| formula | method | remark | result |
|---|---|---|---|
| TiSe2 (0001) [P-3m1]/HgCdTe2 (112) [P-4m2] [zincblende (110)] | r2SCAN+rVV10 | - | minimum atom–atom distance between film and substrate 3.41 Å; dipole potential step across the interface 0.32 eV |
| WN (10-10) [P-6m2]/BaSb2O6 (11-20) [P-31m] | r2SCAN+rVV10 | this method failed a lab check: work of separation | interfacial work of separation 1.99 J/m^2 |
| Sr2SnS4 (010) [Ama2]/ScBO3 (10-14) [R-3c] heterointerface | r2SCAN+rVV10 with HSE06 band edges | - | valence band lineup (film measured from the substrate) 2.60 eV; conduction band lineup (film measured from the substrate) -0.13 eV |
| Fe (110) [Im-3m]/GdVO4 (100) [I41/amd] | r2SCAN+rVV10 | - | minimum atom–atom distance between film and substrate 1.91 Å; dipole potential step across the interface 0.24 eV |
| Sr3P4 (110) [Fdd2]/CrN (100) [Fm-3m] | r2SCAN+rVV10 | - | interfacial work of separation 0.92 J/m^2; minimum atom–atom distance between film and substrate 2.49 Å; dipole potential step across the interface -0.70 eV |
| Pd2B (010) [Pnnm]/CaTe (100) [Fm-3m] | r2SCAN+rVV10 | - | minimum atom–atom distance between film and substrate 2.85 Å; dipole potential step across the interface 1.15 eV |
| Ga3Ag/Al2O3 | r2SCAN with HSE06 band edges | a learned potential made the glass; doubtful | hole barrier height 4.36 eV |
| LaAlO3 (01-12) [R-3c]/BaO2 (001) [I4/mmm] | r2SCAN+rVV10 | - | minimum atom–atom distance between film and substrate 2.42 Å |